PBEsol gives neutral interstitial O in lithium metaborate (space group I-42d) (32-atom host supercell, chemical potentials taken from the elemental phases) an energy of formation of 2.80 eV.

LDA predicts that the (110) surface of CuInTe2 (space group I-42d) (8.7 Å film) has an ionization potential (IP) of 4.85 eV.